DFT results

LDA predicts that V<sub>6</sub>PdSi in Pm-3 has a density of electronic states g(E) within roughly 0.2 eV on either side of the Fermi level of 1.647 states/eV per atom, a G<sub>Hill</sub> of 90.75 GPa, a VRH-averaged elastic modulus E of 240.2 GPa, a single-crystal elastic constant C11 of 372.5 GPa, a single-crystal elastic constant C12 of 153.4 GPa and a single-crystal elastic constant C44 of 80.02 GPa.